DFT results

otherwise clean Si(001)-2×1 with one C atom substituted at the nearest equivalent top-layer site that is not bonded to the site, reaction H* + H* → H2(g) (recombinative desorption) at the two atoms of one dimer (Si-H and Si-H), surface cell area 2.36 nm² by r2SCAN+rVV10 (remark: not checked against measurements) → ΔE_rxn (separated products) 2.13 eV, reaction energy with products still adsorbed 2.07 eV, energy required to desorb the gaseous product 0.06 eV
SiH2(NHtBu)2 adsorbed on bare AlN(10-10), not dissociated, surface concentration 0.59E14 cm-2 by RPBE-D3//r2SCAN+rVV10 (remark: not checked against measurements; partly dissociated, with a bond stretched by over 18%) → E_slab+ads − E_slab − E_ads,free -4.24 eV
gas-phase reaction Zr(CH2tBu)(NMe2)3 → Zr(NMe2)3 + CH2tBu by ωB97M-V//PBE0-D3(BJ) (remark: not checked against measurements) → ΔH_diss(298 K) of the bond 301.4 kJ mol⁻¹, Gibbs free energy change of the reaction at 298 K and 1 bar 242 kJ mol⁻¹, Gibbs free energy change of the reaction at 500 K and 1 bar 200 kJ mol⁻¹, Gibbs free energy change of the reaction at 700 K and 1 bar 158 kJ mol⁻¹
amorphous ternary oxide containing indium and gallium in a mole ratio of 1 to 1, O atom (bonded to 3 In and 1 Ga; 3.30 Å from the defect) at an O vacancy holding one H (charge +1; as H on metal; the missing O was bonded to 1 In and 2 Ga; nearest metals Ga at 1.8 Å, Ga at 2.2 Å, In at 2.5 Å, Ga at 2.8 Å and In at 3.6 Å) by DFT (r2SCAN) (remark: not checked against measurements; a learned potential made the glass; without the cell's charged background, about 0.2 eV higher per unit of positive charge; with the core hole its sign may differ) → initial-state ΔBE(O 1s) vs. the O mean in the defect-free film -0.36 eV, initial-state O 1s core-level binding energy shift relative to the same atom in the defect-free structure -0.03 eV
aqueous cleavage of the Si-H bond of SiH-H on an edge of a ten-atom cage cut from silicon and capped with H, as on a (100) face (a cluster model of silicon) by F⁻, 1 M etchant, 3 more waters treated explicitly, associative channel by ωB97M-V/SMD//B3LYP-D4 (remark: this method missed its lab check) → ΔG of the reactant complex vs. separated reactants (25 °C) 31.0 kJ mol⁻¹, relative Gibbs energy of TS1 (Si-F formation, 25 °C, separated reactants taken as zero) 56.5 kJ mol⁻¹, G(adduct intermediate) − G(separated reactants) at 25 °C 46.3 kJ mol⁻¹, ΔG(TS2, Si–H cleavage + H transfer) vs. separated reactants at 25 °C 118.3 kJ mol⁻¹, Gibbs free energy of the product complex relative to the separated reactants at 25 °C -14.9 kJ mol⁻¹
the reaction SiBr3Cl* → SiBr3* + Cl* on Si-terminated C54-TiSi2(111) by harmonic transition-state theory on optB88-vdW//rev-vdW-DF2 (remark: the same calculation in rev-vdW-DF2 missed its lab check on barriers) → log₁₀ of the forward rate constant k_f (s⁻¹) at 200 °C 6.4, log₁₀ of the forward rate constant k_f (s⁻¹) at 300 °C 7.5, log₁₀ of the forward rate constant k_f (s⁻¹) at 400 °C 8.2, log₁₀(k_−1/s⁻¹), reverse step, per site with θ = 1 for each reacting adsorbate, T = 300 °C 0.1, base-10 logarithm of the reactive sticking coefficient at 300 °C -4.8
bare tungsten(110), reaction AlMe2(OiPr) → AlMe(OiPr)* + Me* (AlMe2(OiPr) = isopropoxodimethylaluminium) at a full inhibitor layer of bis(dimethylamino)dimethylsilane (bound by SiMe2(NMe2)2 → SiC4H12N* + C2H6N*; 1.3 per nm²), 1.48 nm² surface unit cell by rev-vdW-DF2//r2SCAN+rVV10 (remark: not checked against measurements; other bonds change too; the inhibitors move aside, over an unknown barrier) → E(adsorbed products) − E(separated reactants) -0.85 eV
N_O in a-InGaZnO₄, oxygen position formerly bound to one gallium (1.83 Å) and two zinc atoms (1.93, 1.96 Å) by DD-PBE0 (remark: a learned potential made the glass; not checked against measurements, and a related check on crystals missed; one site in one model; includes a lasting rearrangement of the glass) → transition level ε(+/-) measured down from the CBM 1.47 eV, transition level ε(+/-) measured from the VBM 2.06 eV